r2SCAN+rVV10 gives Al on Ge's site in free-standing monolayer GeSe (puckered) a most stable charge with Fermi level in mid gap of 0.00 e.
ωB97X-D3(BJ) gives the gas-phase protolysis RhCp(CO)2 + CH3C(O)OH → Rh(CH3C(O)O)(CO)2 + CpH a Rh-C distance (reacting bond in the first reactant) of 2.23 Å, a Rh-C Mayer bond order (reacting bond in the first reactant) of 1.68, a Hirshfeld charge on the Rh in the first reactant of 0.21 e, a H-O distance (reacting bond in the second reactant) of 0.97 Å and a H-O Mayer bond order (reacting bond in the second reactant) of 0.95.